Calculated properties

Calculations on a freestanding (-111)-oriented monoclinic Hf$_{0.5}$Zr$_{0.5}$O$_{2}$ (P21/c) thin film with a thickness of 6 cation layers (alternating Hf and Zr planes, 2×1 supercell, clean surfaces) with one-shot HSE06 on r2SCAN+rVV10 orbitals and geometries (remark: this method missed its lab check; the k-mesh can miss a band edge) yield an ionisation energy I from bulk E$_{v}$ (mean of top and bottom faces) of 7.95 eV.
Calculations on a substrate-free HfO$_{2}$ film with a thickness of 6 cation layers, cut parallel to the (100) plane of the polar Pca21 crystal (polar direction c, surface excess of 2 O per 25 Å² on each side, as peroxo species) with r2SCAN+rVV10 (remark: not checked against measurements; the k-mesh can miss a band edge) yield an ionization energy averaged over both surfaces of 8.00 eV, an EA (average of both surfaces) of 4.19 eV and a calculated band gap E$_{g}$ (counting any surface states) of 3.81 eV.
Calculations on a freestanding (-111)-oriented monoclinic ZrO$_{2}$ (P21/c) thin film with a thickness of 5 cation layers (pristine surfaces, ε$_{biaxial}$ = -3%) with r2SCAN+rVV10 (remark: the same calculation in HSE06 missed its lab check; the k-mesh can miss a band edge) yield an ionisation energy I from bulk E$_{v}$ (mean of top and bottom faces) of 7.50 eV.